First-principles data

Ti2YLiO6 in #146, +0.5% axial strain in the [11-20] direction
functional: DFT-HSE06
⟨ε⊥⟩: -0.150 %

rosiaite-type nickel antimonate in #162, pressure: 4.5 GPa
functional: DFT-r2SCAN
net magnetic moment μ: 0.22 μB per atom

NiAs-type chromium monosulfide, lattice parameters set to TiS values
functional: DFT-PBEsol
elastic stiffness constant C33: 184.6 GPa
elastic stiffness constant C44: 72.11 GPa
max. atomic spin moment ms: 2.514 μ_B
experiment: unstrained CrS (C2/c): ordered moment 3.4 μB (for Cr, 77 K)

In3Ag12Fe in #123
functional: MACE-MPA-0 (machine-learned potential)
elastic stiffness constant C44: 32.70 GPa
Poisson's ratio (Voigt–Reuss–Hill average): 0.377
longitudinal sound speed in the polycrystalline material: 3.292 km s⁻¹
transverse acoustic velocity vT in polycrystalline form: 1.463 km s⁻¹
Debye temperature derived from elastic moduli: 186.2 K

copper thiochromite in #141, under biaxial strain of +1% in the (001) plane
functional: SevenNet-0 (machine-learned potential)
elastic strain energy: 1.368 meV per atom
mean in-plane stress σ∥ (positive = tensile): 1.276 GPa

Sn4Si7C in Pm, +2% biaxial strain in the (010) plane
functional: MS-B86bl
density of states within about 0.4 eV of the Fermi energy: 0.129 states/eV per atom

L12 Pd3Fe
functional: DFT (LDA)
density of states within about 0.2 eV of the Fermi energy: 1.042 states/eV per atom
mean magnitude of the group velocity on the Fermi surface: 2.529 10⁵ m/s
electron spin polarization in an energy window around EF: -55.15 %
max. atomic spin moment ms: 3.221 μ_B
experiment: ordered moment 2.86 μB (Cu3Au type, for Fe)

Rb2Cd2PAs in P3m1
functional: PET-MAD-S 1.6 (machine-learned potential)
B0: 27 GPa